At the r2SCAN+rVV10 level, bis(ethylcyclopentadienyl)ruthenium adsorbed on a full inhibitor layer of acetylacetone (enol) (bound by Hacac → C5H7O2* + ½ H2; 2.5 per nm²), less one molecule per cell, on clean ruthenium (0001) surface (1.57 nm² cell) shows a shortest H–Ru distance between the molecule and the surface (H in the molecule, Ru in the surface) of 2.97 Å, a precursor Ru height above the top non-hydrogen atom of the undisturbed layer of 2.5 Å and a net Bader charge of the adsorbed molecule of -0.03 e.
At the r2SCAN+rVV10 level, H2 adsorbed on amorphous SiO2 with 4.1 OH per nm², carrying the product of O-H* + Ru(EtCp)(dmpd) → O-Ru(EtCp)* + Hdmpd (1.45 nm² cell) (remark: one patch of a glass that a learned potential made; the precursor's own reaction is doubtful; the slab has a lower form) shows a shortest H–Ru distance between the molecule and the surface (H in the molecule, Ru in the surface) of 1.74 Å, a max. intramolecular H-H elongation (adsorbed vs. gas phase) of 15 % and a net Bader charge of the adsorbed molecule of -0.03 e.
According to r2SCAN+rVV10, H2 adsorbed on amorphous WO3 with 4.1 OH per nm² (a model of tungsten's native oxide), carrying the product of O-H* + Ru(EtCp)2 → O-Ru(EtCp)* + EtCpH (1.46 nm² cell) (remark: one patch of a glass that a learned potential made) has a shortest H–Ru distance between the molecule and the surface (H in the molecule, Ru in the surface) of 1.75 Å, a max. intramolecular H-H elongation (adsorbed vs. gas phase) of 15 % and a net Bader charge of the adsorbed molecule of -0.02 e.